Simulation summary

crystal	symmetry	functional	effective density of states at the valence band edge at 300 K [cm⁻³]	splitting between the top valence band and the next same-spin band [eV]	energy offset to the valence-band maximum of the other spin channel [eV]
CeNiO$_8$V$_2$	P-3m1	r²SCAN+U	1.7e+20	0.00	0.39
Eu(CH3ON)2(HCO2)3	C2	DFT (r2SCAN)	5.6e+20	0.01	0.20